Simulation summary

Formula & measured & Theory & Cell length a [angstrom] & Lattice parameter c [angstrom] & Calculated density [g/cm³] & Mean nearest-neighbour distance [angstrom] & Shortest interatomic distance involving Cd [angstrom] \\
\hline
wurtzite CdSe & a = 4.298, c = 7.016 Å (wurtzite), density = 5.67 g/cm³ (hexagonal) & PBEsol & 4.296 & 7.013 & 5.672 & 2.629 & 2.629 \\